Simulation summary

orthorhombic LaLuO3, +1% biaxial strain parallel to (001) by PET-MAD-S 1.6 (machine-learned potential) -> average volume per atom 14.6 A^3/atom
ZrAuZn2 in Fm-3m, in the unit cell of TiAuZn2 by HSE06 -> calculated bandgap energy 0.00 eV